{"formula": "TeSe₃O₉", "sg": "#9", "xc": "r²SCAN", "number of electrons in occupied 5s states per Te atom": 0.7, "occupied Te 5s band centre relative to the VBM [eV]": -9.98, "number of electrons in occupied 5p states per Te atom": 1.3, "occupied Te 5p band centre relative to the VBM [eV]": -5.82, "number of electrons in occupied 4p states per Se atom": 2.1, "occupied Se 4p band centre relative to the VBM [eV]": -5.00}
{"formula": "In₃LaTe₄", "sg": "#166", "xc": "r²SCAN+rVV10", "DOS at E_F [per eV per atom]": 0.20}
{"formula": "Mo₃N₂", "sg": "#167", "xc": "r²SCAN", "formation energy [eV per atom]": -0.34}
{"formula": "MoS₃O₉", "sg": "#9", "xc": "r²SCAN+U", "number of electrons in occupied 4d states per Mo atom": 3.7, "occupied Mo 4d band centre relative to the VBM [eV]": -3.71, "number of electrons in occupied 3p states per S atom": 1.8, "occupied S 3p band centre relative to the VBM [eV]": -5.85, "number of electrons in occupied 2p states per O atom": 4.7, "occupied O 2p band centre relative to the VBM [eV]": -3.74}